{"formula": "dried a-SiO2 substrate with strained Si exposed at the surface and free OH at 1.4 groups/nm²", "case": "reaction O-H* + HfCl4 → O-HfCl3* + HCl, 1.45 nm² cell, gas at 10 Pa", "xc": "transition-state theory on ωB97M-V//r²SCAN+rVV10", "remark": "r2SCAN+rVV10 missed its lab check on sticking probabilities; a lower path may exist; one patch of a glass that a learned potential made; the slab has a lower form; with estimated vibrations", "log10 of the rate constant of the reaction from the adsorbed state in s⁻¹ (250 °C)": 3.5}
{"formula": "a-Al2O3 with a surface OH coverage of 7.2 per nm²", "case": "reaction MoCl5 → MoCl4* + Cl* at a full inhibitor layer of FC6H4NH2 (bound by FC6H4NH2 + OH* → C6H5NF* + H2O; 3.6 per nm²), less one molecule per cell,, 1.11 nm² cell, gas at 10 Pa", "xc": "transition-state theory on HSE06-D3(BJ)//r²SCAN+rVV10", "remark": "not checked against measurements; an unconfirmed saddle; in the adsorbed product the ligand only bridges to the surface; its electronic state is in doubt; one patch of a glass that a learned potential made; the product can fall back, so it assumes a further step that takes 1 s; the slab has a lower form; with estimated vibrations", "log10 of the net rate per site in s⁻¹, ignoring competing reactions (250 °C)": 1.5, "log10 of the net rate per site in s⁻¹, ignoring competing reactions (400 °C)": -1.0, "log10 of the net rate per site in s⁻¹, ignoring competing reactions (550 °C)": -3.3}
{"formula": "bare Cu(111)", "case": "reaction [C2H3O2]* + HfI4 → I* + [C2H3O2]HfI3* at a full inhibitor layer of acetic acid (bound by AcOH → C2H3O2* + ½ H2; 6.7 per nm²), 1.48 nm² cell", "xc": "rev-vdW-DF2//r²SCAN+rVV10", "remark": "not checked against measurements; the top may be a constrained point on the way into the layer", "transition-state energy (relative to the separated reactants) [eV]": -0.16}
{"formula": "bare (100) face of TiN", "case": "reaction [C4H9S]* + CCTBA → [C4H9S]Co2(CO)5(C6H10)* + CO (CCTBA = dicobalt hexacarbonyl tert-butylacetylene) at a full inhibitor layer of butanethiol (bound by BuSH → C4H9S* + ½ H2; 5.6 per nm²), 1.78 nm² cell", "xc": "r²SCAN+rVV10", "remark": "not checked against measurements; from a constrained structure, not a true saddle; its electronic state is in doubt; the reference layer relaxed to a lower form", "activation barrier (from the adsorbed state) [eV]": 6.25}
{"formula": "amorphous HfO2 bearing 6.7 fluorine atoms per square nanometer", "case": "reaction Ru(dmbd)(CO)3 → Ru(dmbd)(CO)2* + CO (Ru(dmbd)(CO)3 = tricarbonyl(2,3-dimethylbutadiene)ruthenium), 1.19 nm² cell", "xc": "rev-vdW-DF2//r²SCAN+rVV10", "remark": "not checked against measurements; one patch of a glass that a learned potential made; the slab has a lower form", "reaction energy (from the separated reactants to the adsorbed products) [eV]": 0.18, "reaction energy (from the separated reactants to the separated products) [eV]": 0.64, "desorption energy of the gaseous product [eV]": 0.47}
{"formula": "wurtzite CoO(0001) with 5.7 bridging OH per nm² (a model of cobalt's native oxide)", "case": "reaction O-H* + Ru(cymene)(chd) → O-Ru(cymene)(chd·H)* (Ru(cymene)(chd) = (1,3-cyclohexadiene)(p-cymene)ruthenium), 1.40 nm² cell, gas at 10 Pa", "xc": "transition-state theory on HSE06-D3(BJ)//r²SCAN+rVV10", "remark": "r2SCAN+rVV10 missed its lab check on sticking probabilities; a lower path may exist; the product can fall back, so it assumes a further step that takes 1 s", "log10 of the net rate per site in s⁻¹, ignoring competing reactions (150 °C)": -10.5, "log10 of the net rate per site in s⁻¹, ignoring competing reactions (250 °C)": -11.6, "log10 of the net rate per site in s⁻¹, ignoring competing reactions (350 °C)": -12.3, "log10 of the net rate per site in s⁻¹, ignoring competing reactions (450 °C)": -12.8}
{"formula": "bare W(110)", "case": "reaction Hf(NO3)4 → HfN4O12* (with its ring open) at a full inhibitor layer of butanethiol (bound by BuSH → C4H9S* + ½ H2; 6.1 per nm²), 1.48 nm² cell", "xc": "rev-vdW-DF2//r²SCAN+rVV10", "remark": "not checked against measurements; other bonds change too; the inhibitors move aside, over an unknown barrier", "reaction energy (from the separated reactants to the adsorbed products) [eV]": -4.98}
{"formula": "clean (0001) surface of ruthenium", "case": "reaction [C5H7O2]* + HfCp2Me2 → Me* + [C5H7O2]Hf(C5H5)2Me* (HfCp2Me2 = bis(cyclopentadienyl)dimethylhafnium) at a full inhibitor layer of acetylacetone (enol) (bound by Hacac → C5H7O2* + ½ H2; 2.5 per nm²), 1.57 nm² cell, gas at 10 Pa", "xc": "transition-state theory on rev-vdW-DF2//r²SCAN+rVV10", "remark": "not checked against measurements; other bonds change too; with estimated vibrations", "Arrhenius activation energy of the reaction from the adsorbed state (250 °C) [eV]": 0.74, "log10 of the rate constant of the reaction from the adsorbed state in s⁻¹ (250 °C)": 3.4, "log10 of the reverse rate constant in s⁻¹ (250 °C)": -2.7, "log10 of the reaction probability per collision (250 °C)": -7.7}
{"formula": "amorphous Si3N4 with 4.3 NH2 and 4.3 NH per nm², carrying the product of Ru(PhEt)(Et-chd) → Ru(PhEt)* + Et-chd", "case": "H2 adsorbed, 1.16 nm² cell", "xc": "transition-state theory on HSE06-D3(BJ)//r²SCAN+rVV10", "remark": "not checked against measurements; includes a rearrangement of the surface; one patch of a glass that a learned potential made; the precursor's own reaction is doubtful; the reference surface relaxed to a lower form; the slab has a lower form", "Arrhenius activation energy of molecular desorption (250 °C) [eV]": 0.11, "log10 of the rate constant of molecular desorption in s⁻¹ (150 °C)": 11.1, "log10 of the rate constant of molecular desorption in s⁻¹ (250 °C)": 11.4, "log10 of the rate constant of molecular desorption in s⁻¹ (350 °C)": 11.5, "log10 of the rate constant of molecular desorption in s⁻¹ (450 °C)": 11.6}
{"formula": "clean (111) surface of iridium", "case": "reaction MoO2Cl2 → MoO2Cl* + Cl* at a full inhibitor layer of aniline (bound by aniline → aniline*; 1.3 per nm²), less one molecule per cell,, 1.59 nm² cell", "xc": "rev-vdW-DF2//r²SCAN+rVV10", "remark": "not checked against measurements", "reaction energy (from the separated reactants to the adsorbed products) [eV]": -2.30}
{"formula": "clean (0001) surface of cobalt", "case": "bis(ethylbenzene)molybdenum adsorbed, 1.47 nm² cell, gas at 10 Pa", "xc": "transition-state theory on optB88-vdW//r²SCAN+rVV10", "remark": "not checked against measurements; a structure isn't fully relaxed; the adsorbed molecule has a nearly broken bond", "log10 of the equilibrium fractional coverage by the intact molecule, ignoring reactions (250 °C)": 0.0}
{"formula": "amorphous WO3 with 4.1 OH per nm² (a model of tungsten's native oxide)", "case": "reaction O-[C5H13O2Si]* + HfCl4 → O-HfCl3* + [C5H13O2Si]Cl at a full inhibitor layer of trimethoxy(propyl)silane (bound by Si(nPr)(OMe)3 + H* → SiC5H13O2* + CH4O; 2.0 per nm²), less one molecule per cell,, 1.46 nm² cell, gas at 10 Pa", "xc": "transition-state theory on HSE06-D3(BJ)//r²SCAN+rVV10", "remark": "not checked against measurements; a higher saddle may lie on the way; an unconfirmed saddle; one patch of a glass that a learned potential made; with estimated vibrations", "log10 of the rate constant of the reaction from the adsorbed state in s⁻¹ (250 °C)": -10.9}
{"formula": "native oxide of molybdenum, modeled as amorphous MoO3 with 4.1 OH per nm²", "case": "bis(ethylcyclopentadienyl)ruthenium adsorbed on a full inhibitor layer of bis(dimethylamino)dimethylsilane (bound by SiMe2(NMe2)2 + H* → SiC4H12N* + C2H7N; 2.0 per nm²), 1.46 nm² cell", "xc": "transition-state theory on r²SCAN+rVV10", "remark": "not checked against measurements; one patch of a glass that a learned potential made; with estimated vibrations", "Arrhenius activation energy of molecular desorption (250 °C) [eV]": 0.65, "log10 of the prefactor of molecular desorption in s⁻¹ (250 °C)": 18.2, "log10 of the rate constant of molecular desorption in s⁻¹ (150 °C)": 10.5, "log10 of the rate constant of molecular desorption in s⁻¹ (250 °C)": 12.0, "log10 of the rate constant of molecular desorption in s⁻¹ (350 °C)": 13.0}
{"formula": "bare NiAl(110)", "case": "reaction HfCl4 → HfCl3* + Cl* at a full inhibitor layer of butanethiol (bound by BuSH → C4H9S* + ½ H2; 6.5 per nm²), less one molecule per cell,, 0.92 nm² cell", "xc": "optB88-vdW//r²SCAN+rVV10", "remark": "not checked against measurements; the reference layer relaxed to a lower form", "transition-state energy (relative to the separated reactants) [eV]": 1.16, "activation barrier (from the adsorbed state) [eV]": 1.70, "shift of the transition-state energy by the inhibitor (inhibited less uninhibited surface, each at its best site) [eV]": 2.15, "reaction energy (from the separated reactants to the adsorbed products) [eV]": -0.08}
{"formula": "clean (110) surface of molybdenum", "case": "reaction MoO2Cl2 → MoO2Cl2* (between the inhibitors) at a full inhibitor layer of butanethiol (bound by BuSH → C4H9S* + ½ H2; 5.9 per nm²), less one molecule per cell,, 1.54 nm² cell", "xc": "r²SCAN+rVV10", "remark": "not checked against measurements; the top may be a constrained point on the way into the layer", "transition-state energy (relative to the separated reactants) [eV]": -0.64}